DFT results

fluorite calcium fluoride, interstitial phosphorus (P_i) diffusion, path: the lowest for long-range travel within one plane, charge -1 by HSE06 (remark: a rival form or path lies close; not checked against measurements) -> lowest eigenvalue of the saddle-point elastic dipole tensor relative to the orientation-averaged ground state (positive for lattice expansion) -7.7 eV, second-largest eigenvalue of the migration dipole tensor P_sad − ⟨P_gs⟩, ground state averaged over its orientations, positive sign for dilation -5.7 eV, highest principal value of the activation elastic dipole tensor (saddle point minus orientation-averaged ground state, positive for expansion) 10.1 eV
C interstitial at the 53° asymmetric GB (12 -10 -2 3)/(-4 -6 10 13) in hcp Ru, MLIP stability rank 1/123 (rank 1 most stable), solute coverage 0.77 atoms/nm² by LAK + Landauer transport (remark: the same calculation in r2SCAN missed its lab check on pure metals' clean boundaries) -> change in specific resistance relative to the clean grain boundary -0.006 fΩ m², resistance-area product 0.789 fΩ m², average electron reflection probability on incidence from the (12 -10 -2 3) grain 52.0 %, average electron reflection probability on incidence from the (-4 -6 10 13) grain 59.2 %, conductance per area from the Landauer formula 0.7049 ×10¹⁵ S/m²